We ran LDA on the (100) surface of Fe2Ni5 (C2/c) (10.9 Å film) and found that its magnetic moment is 1.2 μB/atom.
We ran r²SCAN on a (100) film of Pd2CeSi2 (approximately 8 Å thick, with Ca on the outermost Ce sites) and found that its magnetic moment is 0.1 μB/atom.
When the (11-20) surface of HoTlSe2 (R-3m) (4.1 Å film) is calculated with PBEsol, the magnetic moment is 1.0 μB/atom.
We ran HISS on a (001) film of FeCoNi (about 11 Å thick (on the ordered crystal's own axes)) and found that its magnetic moment is 1.9 μB/atom.
We ran LDA on U2Ni2In (P4/mbm) and found that its magnetic moment is 0.4 μB/atom.
When a (11$\bar{2}$0) slab of hexagonal CoCuSn$_2$ (P$\bar{6}$m2, no. 187) (6.0 Å thick layer) is calculated with PBEsol, the magnetic moment is 0.1 μB/atom.
When a (10$\bar{1}$0) slab of hexagonal Sc$_3$FeIn$_3$Ge$_2$ (P$\bar{6}$2m, no. 189) (6.1 Å thick layer) is calculated with PBEsol, the magnetic moment is 0.2 μB/atom.
When tetragonal Ni$_4$Cu$_3$ (I4/mmm, no. 139) is calculated with optB88-vdW, the magnetic moment is 0.2 μB/atom.
We ran HSE06 on a (010) slab of orthorhombic IrCoNiAl$_3$ (Amm2, no. 38) (6.2 Å thick layer) and found that its magnetic moment is 0.2 μB/atom.
We ran PBEsol on triclinic Co$_4$Pd$_3$Pt$_3$Ni$_2$ (P1, no. 1) and found that its magnetic moment is 0.9 μB/atom.
When a (11$\bar{2}$0) slab of trigonal Pt$_7$Ni$_2$ (P$\bar{3}$1m, no. 162) (9.4 Å thick layer) is calculated with PBEsol, the magnetic moment is 0.3 μB/atom.
When tetragonal plutonium oxyfluoride (PuOF) (P4/nmm, no. 129) is calculated with BEEF-vdW, the magnetic moment is 1.7 μB/atom.
When a (100) slab of tetragonal RaMnSbF (P4/nmm, no. 129) (4.5 Å thick layer) is calculated with HSE03 (remark: not the ground state), the magnetic moment is 1.1 μB/atom.
When a two-dimensional structure of monoclinic CrSeI (P2$_1$/m, no. 11) (2-layer stack) is calculated with HSE12s, the magnetic moment is 1.0 μB/atom.
When the (101) surface of FeCoPd4 (P4/mmm) (10.5 Å film) is calculated with GAM, the magnetic moment is 1.1 μB/atom.
When a (110) slab of tetragonal VPd$_2$Ag (P4/mmm, no. 123) (3.9 Å thick layer) is calculated with r²SCAN, the magnetic moment is 0.6 μB/atom.